According to r2SCAN+rVV10, BaY2S4 in Cmcm has a mean vibrational wavenumber of the Ba sublattice of 91 1/cm, a mean vibrational wavenumber of the Y sublattice of 148 1/cm and a mean vibrational wavenumber of the S sublattice of 220 1/cm.